Simulation summary

PBE0-D3(BJ)//ωB97X-D3(BJ) gives an intermediate in the gas-phase ligand-exchange reaction ReF₆ + Al(CH₃)₂Cl → ReClF₅ + Al(CH₃)₂F (doublet intermediate bearing both the old and the new bond) (remark: not checked against measurements; strong spin-orbit coupling is left out) a 298 K enthalpy referenced to the isolated reactants of -25.4 kJ/mol.